The reaction HfCp(OMe)3 → Hf(C5H5)(OMe)2* + OMe* (HfCp(OMe)3 = (cyclopentadienyl)trimethoxohafnium) at a full inhibitor layer of butanethiol (bound by BuSH → C4H9S* + ½ H2; 6.1 per nm²) on clean Cu(111) surface (cell footprint 1.48 nm², gas pressure set to 10 Pa) was studied in transition-state theory on r2SCAN+rVV10 (remark: not checked against measurements; a surface atom is drawn up, over an unknown barrier; from a constrained structure, not a true saddle; with estimated vibrations), where its log10(A / s⁻¹) for the reaction from the adsorbed state at 250 °C equals 10.5 and its log10(k/s⁻¹) from the adsorbed state at 250 °C equals -28.9.
Within transition-state theory on r2SCAN+rVV10, the reaction [C6H5N]H* + SiH3(NiPr2) → [C6H5N]SiH3* + HNiPr2 (SiH3(NiPr2) = (diisopropylamino)silane) at a full inhibitor layer of aniline (bound by aniline → C6H6N* + ½ H2; 2.7 per nm²) on bare W(110) (1.48 nm² cell, gas at 10 Pa) (remark: not checked against measurements; an unconfirmed saddle; other bonds change too; the true top may be higher; with estimated vibrations) is found to have a log10(A / s⁻¹) for the reaction from the adsorbed state at 250 °C of 13.1 and a log10(k/s⁻¹) from the adsorbed state at 250 °C of 8.0.
Within transition-state theory on r2SCAN+rVV10, the reaction [C6H5N]H* + MoO2Cl2 → [C6H5N]MoOCl2(OH)* at a full inhibitor layer of aniline (bound by aniline → C6H6N* + ½ H2; 3.3 per nm²) on clean Ru(10-10) surface (cell footprint 0.92 nm², gas pressure set to 10 Pa) (remark: not checked against measurements; an unconfirmed saddle; its electronic state is in doubt; r2SCAN+rVV10's magnetism here may be an artefact; with estimated vibrations) is found to have a log10(A / s⁻¹) for the reaction from the adsorbed state at 400 °C of 13.2 and a log10(k/s⁻¹) from the adsorbed state at 400 °C of 5.8.
Within transition-state theory on r2SCAN+rVV10, the reaction MoCl5 → MoCl4* + Cl* at a full inhibitor layer of butanethiol (bound by BuSH + OH* → C4H9S* + H2O; 3.8 per nm²), less one molecule per cell, on amorphous RuO₂ film on Ru(0001) bearing 3.8 OH/nm² (model of the native oxide on Ru) (cell footprint 1.57 nm², gas pressure set to 10 Pa) (remark: not checked against measurements; from a constrained structure, not a true saddle; its electronic state is in doubt; one patch of a glass that a learned potential made; the adsorbed precursor is ionized, so this holds only at about one per cell; the reference layer relaxed to a lower form; the top may be a constrained point on the way into the layer; with estimated vibrations) is found to have a log10(A / s⁻¹) for the reaction from the adsorbed state at 400 °C of 12.2 and a log10(k/s⁻¹) from the adsorbed state at 400 °C of 10.3.
The reaction Ru(EtCp)* + H2 → RuH* + EtCpH on AlN(0001), with NH2 on three in four of the top Al atoms and NH3 on the rest, carrying the product of N-H* + Ru(EtCp)(NC4H4) → N-Ru(EtCp)* + pyrrole (1.00 nm² cell, gas at 10 Pa) was studied in transition-state theory on r2SCAN+rVV10 (remark: not checked against measurements; a higher saddle may lie on the way; the polar slab has an unscreened field; the precursor's own reaction is doubtful; with estimated vibrations), where its log10(A / s⁻¹) for the reaction from the adsorbed state at 250 °C equals 10.2 and its log10(k/s⁻¹) from the adsorbed state at 250 °C equals -0.8.
The reaction F* + HfCl4 → Cl* + HfFCl3 at a full inhibitor layer of aniline (bound by aniline → aniline*; 3.3 per nm²) on amorphous HfO₂ surface with 6.7 F atoms per nm² (cell footprint 1.19 nm², gas pressure set to 10 Pa) was studied in transition-state theory on r2SCAN+rVV10 (remark: not checked against measurements; from a constrained structure, not a true saddle; one patch of a glass that a learned potential made; the slab has a lower form; the top may be a constrained point on the way into the layer; with estimated vibrations), where its log10(A / s⁻¹) for the reaction from the adsorbed state at 250 °C equals 11.6, its log10(k_−1/s⁻¹) for the reverse step at 250 °C equals 7.6 and its log10 of the probability of reaction per gas-surface collision at 250 °C equals -5.1.
Within transition-state theory on r2SCAN+rVV10, the reaction Hf(NMe2)4 → Hf(NMe2)3* + NMe2* (Hf(NMe2)4 = tetrakis(dimethylamido)hafnium) at a full inhibitor layer of acetic acid (bound by AcOH + OH* → C2H3O2* + H2O; 4.1 per nm²), less one molecule per cell, on amorphous MoO₃ with 4.1 OH/nm² (model of the native oxide on Mo) (cell footprint 1.46 nm², gas pressure set to 10 Pa) (remark: not checked against measurements; from a constrained structure, not a true saddle; its electronic state is in doubt; one patch of a glass that a learned potential made; the reference layer relaxed to a lower form; with estimated vibrations) is found to have a log10(A / s⁻¹) for the reaction from the adsorbed state at 250 °C of 11.2.
Within transition-state theory on r2SCAN+rVV10, the reaction Ru(EtCp)(NC4H4) → Ru(EtCp)* + NC4H4* (Ru(EtCp)(NC4H4) = (ethylcyclopentadienyl)(pyrrolyl)ruthenium) at a full inhibitor layer of acetylacetone (enol) (bound by Hacac → C5H7O2* + ½ H2; 3.4 per nm²) on clean TiN(100) (cell footprint 1.78 nm², gas pressure set to 10 Pa) (remark: not checked against measurements; a surface atom is drawn up, over an unknown barrier; from a constrained structure, not a true saddle; its electronic state is in doubt; with estimated vibrations) is found to have a log10(A / s⁻¹) for the reaction from the adsorbed state at 250 °C of 12.9 and a log10(k/s⁻¹) from the adsorbed state at 250 °C of -49.9.
Within transition-state theory on r2SCAN+rVV10, the reaction O-[C5H10F3Si]* + HfCl4 → O-HfCl3* + [C5H10F3Si]Cl at a full inhibitor layer of (dimethylamino)dimethyl(3,3,3-trifluoropropyl)silane (bound by SiMe2(C2H4CF3)(NMe2) + H* → SiC5H10F3* + C2H7N; 2.1 per nm²), less one molecule per cell, on non-crystalline SiO₂ with 4.1 surface OH groups per square nanometer (cell footprint 1.45 nm², gas pressure set to 10 Pa) (remark: not checked against measurements; one patch of a glass that a learned potential made; the slab has a lower form; with estimated vibrations) is found to have a log10(A / s⁻¹) for the reaction from the adsorbed state at 250 °C of 13.1 and a log10(k/s⁻¹) from the adsorbed state at 250 °C of 0.1.
The reaction O-[C3H9Si]* + InMe3 → O-InMe2* + [C3H9Si]Me (InMe3 = trimethylindium) at a full inhibitor layer of (dimethylamino)trimethylsilane (bound by SiMe3(NMe2) + H* → SiC3H9* + C2H7N; 2.7 per nm²), less one molecule per cell, on non-crystalline Al₂O₃ with 7.2 surface OH groups per square nanometer (cell footprint 1.11 nm², gas pressure set to 10 Pa) was studied in transition-state theory on r2SCAN+rVV10 (remark: not checked against measurements; one patch of a glass that a learned potential made; the slab has a lower form; with estimated vibrations), where its log10(A / s⁻¹) for the reaction from the adsorbed state at 250 °C equals 13.2 and its log10(k/s⁻¹) from the adsorbed state at 250 °C equals -20.2.
The reaction O-H* + MoO2(acac)2 → O-MoO(OH)(acac)2* (MoO2(acac)2 = bis(acetylacetonato)dioxomolybdenum) on hydroxylated m-ZrO₂(-111), bridging OH coverage 4.5 nm⁻² (cell footprint 1.33 nm², gas pressure set to 10 Pa) was studied in transition-state theory on r2SCAN+rVV10 (remark: this method missed its lab check on sticking probabilities; crowded by its periodic images; includes a rearrangement of the surface; with estimated vibrations), where its log10(A / s⁻¹) for the reaction from the adsorbed state at 250 °C equals 12.7 and its log10(k/s⁻¹) from the adsorbed state at 250 °C equals -1.0.
Within transition-state theory on r2SCAN+rVV10, the reaction [C4H9S]* + Ru(EtCp)2 → EtCp* + [C4H9S]Ru(EtCp) (Ru(EtCp)2 = bis(ethylcyclopentadienyl)ruthenium) at a full inhibitor layer of butanethiol (bound by BuSH + OH* → C4H9S* + H2O; 5.5 per nm²), less one molecule per cell, on hydroxyl-covered wurtzite ZnO(0001) (bridging OH coverage 5.6 nm⁻²) (cell footprint 1.44 nm², gas pressure set to 10 Pa) (remark: not checked against measurements; from a constrained structure, not a true saddle; the polar slab has an unscreened field; with estimated vibrations) is found to have a log10(A / s⁻¹) for the reaction from the adsorbed state at 250 °C of 12.9 and a log10(k/s⁻¹) from the adsorbed state at 250 °C of -38.2.
Within transition-state theory on r2SCAN+rVV10, the reaction O-H* + MoO2Cl2 → O-MoO2Cl* + HCl at a full inhibitor layer of aniline (bound by aniline + OH* → C6H6N* + H2O; 3.6 per nm²), less one molecule per cell, on Co native oxide surface model: wurtzite CoO(0001), 5.7 OH/nm², all bridging (cell footprint 1.40 nm², gas pressure set to 10 Pa) (remark: not checked against measurements; the reference layer relaxed to a lower form; with estimated vibrations) is found to have a log10(A / s⁻¹) for the reaction from the adsorbed state at 400 °C of 12.4 and a log10(k/s⁻¹) from the adsorbed state at 400 °C of 2.5.
Within transition-state theory on r2SCAN+rVV10, the reaction Ge-H* + MoOCl4 → Ge-Cl* + MoHOCl3 on hydrogen-passivated Si₀.₅Ge₀.₅(100)-(2×1) surface with a single H on every dimer atom (cell footprint 1.22 nm², gas pressure set to 10 Pa) (remark: this method missed its lab check on sticking probabilities; an electron probably moves on adsorption; one random arrangement of the alloy; with estimated vibrations) is found to have a log10(A / s⁻¹) for the reaction from the adsorbed state at 250 °C of 12.2 and a log10(k/s⁻¹) from the adsorbed state at 250 °C of 3.9.
The reaction N-H* + Ru(tmm)(CO)3 → N-Ru(CO)3(tmm·H)* (Ru(tmm)(CO)3 = tricarbonyl(trimethylenemethane)ruthenium) at a full inhibitor layer of octylphosphonic acid (bound by OctPO3H2 + NH2* → PC8H18O3* + NH3; 4.3 per nm²) on NH₂/NH-terminated amorphous Si₃N₄ (4.3 NH₂/nm², 4.3 NH/nm²) (cell footprint 1.16 nm², gas pressure set to 10 Pa) was studied in transition-state theory on r2SCAN+rVV10 (remark: not checked against measurements; a structure isn't fully relaxed; energies may be too low, as the slab itself rearranged; from a constrained structure, not a true saddle; its edge-sharing tetrahedra may be unusually reactive; one patch of a glass that a learned potential made; other bonds change too; the slab has a lower form; with estimated vibrations), where its log10(A / s⁻¹) for the reaction from the adsorbed state at 250 °C equals 13.2.
Within transition-state theory on r2SCAN+rVV10, the reaction [C5H14NSi]* + Hf(NMe2)4 → NMe2* + [C5H14NSi]Hf(NMe2)3* (Hf(NMe2)4 = tetrakis(dimethylamido)hafnium) at a full inhibitor layer of (dimethylamino)trimethylsilane (bound by SiMe3(NMe2) → SiC5H14N* + ½ H2; 1.9 per nm²) on clean Ir(111) surface (cell footprint 1.59 nm², gas pressure set to 10 Pa) (remark: not checked against measurements; with estimated vibrations) is found to have a log10(A / s⁻¹) for the reaction from the adsorbed state at 250 °C of 7.7 and a log10(k/s⁻¹) from the adsorbed state at 250 °C of -11.4.